We ran GGA-PBE on Sr2SCl2 in Ibam, No. 72 and found that its theoretical Eg is 3.18 eV.
We ran GGA-PBE on NbCrCN in P3m1, No. 156 (under biaxial strain of +1% in the (11-20) plane) and found that its theoretical Eg is 0.00 eV.
We ran PBE0 on AlB3N4 in Imm2, No. 44 (under 2 GPa pressure) and found that its theoretical Eg is 4.39 eV.
When SnTiO2Se in Pmm2, No. 25 (under 5 GPa pressure) is calculated with HSE06, the theoretical Eg is 0.00 eV.
We ran LDA on TaNbC2 in R-3m, No. 166 (under biaxial strain of +1.5% in the (0001) plane) and found that its theoretical Eg is 0.00 eV.
We ran rev-vdW-DF2 on HfNbO4 in P-4m2 (-1% biaxial strain in the (001) plane) and found that its theoretical Eg is 0.00 eV.
We ran rSCAN on Hf6TaSi7 in C2/m, No. 12 and found that its theoretical Eg is 0.00 eV.
When K2SeO in P63mc is calculated with GGA-PBE, the theoretical Eg is 0.85 eV.